{"compound": "Fe₂GeMn", "space_group": "F4̄3m, No. 216", "system": "(110)-oriented surface, t_film = 7.9 Å", "method": "GGA-PBEsol", "density of states within about 0.2 eV of the Fermi level [states/eV per atom]": 0.893, "spin polarisation near the Fermi level [%]": -7.76, "largest spin moment on one atom [μB]": 2.983}
{"compound": "BaBi₂Zn₂", "space_group": "I4/mmm, No. 139", "system": "(100)-oriented surface, t_film = 10.0 Å", "method": "r²SCAN", "density of states within about 0.2 eV of the Fermi level [states/eV per atom]": 0.203}
{"compound": "Bi₈Pd₃Pt", "space_group": "R3̄, No. 148", "system": "(0001)-oriented surface, t_film = 7.8 Å", "method": "optB88-vdW", "remark": "doubtful", "density of states within about 0.2 eV of the Fermi level [states/eV per atom]": 0.430}
{"compound": "SV", "space_group": "P6̄m2, No. 187", "system": "(112̄0)-oriented surface, t_film = 6.2 Å", "method": "GGA-PBEsol", "density of states within about 0.2 eV of the Fermi level [states/eV per atom]": 0.687, "spin polarisation near the Fermi level [%]": 17.98, "largest spin moment on one atom [μB]": 1.317}
{"compound": "ordered W₀.₇₅Mo₀.₂₅", "space_group": "I4/mmm, No. 139", "system": "(100)-oriented surface, t_film = 6.7 Å", "method": "GGA-PBEsol", "remark": "doubtful", "density of states within about 0.2 eV of the Fermi level [states/eV per atom]": 0.856}
{"compound": "MgRhZr", "space_group": "Pnma, No. 62", "system": "(001)-oriented surface, t_film = 8.2 Å", "method": "GGA-PBEsol", "density of states within about 0.2 eV of the Fermi level [states/eV per atom]": 0.781}
{"compound": "TaPd2Cu", "space_group": "I4/mmm", "system": "(100) surface, 7.7 Å film", "method": "GGA-PBEsol", "density of states within about 0.2 eV of the Fermi level [states/eV per atom]": 0.758}
{"compound": "CuNiSn₂", "space_group": "P3̄m1, No. 164", "method": "GGA-PBEsol", "density of states within about 0.2 eV of the Fermi level [states/eV per atom]": 0.396, "mean Fermi velocity [10⁵ m/s]": 8.556}